First-principles data

Calculations on gaseous BCl2(hfac) (name: dichloro(hexafluoroacetylacetonato)borane) with G0W0@ωB97X-D3(BJ)//ωB97X-D3(BJ) (remark: not checked against measurements) yield an EB of occupied level 24 (numbered from the HOMO, degenerate levels grouped) of 24.8 eV, an EB of occupied level 25 (numbered from the HOMO, degenerate levels grouped) of 24.9 eV, an EB of occupied level 26 (numbered from the HOMO, degenerate levels grouped) of 25.7 eV, an EB of occupied level 27 (numbered from the HOMO, degenerate levels grouped) of 25.9 eV, an EB of occupied level 28 (numbered from the HOMO, degenerate levels grouped) of 27.3 eV and an EB of occupied level 29 (numbered from the HOMO, degenerate levels grouped) of 34.4 eV.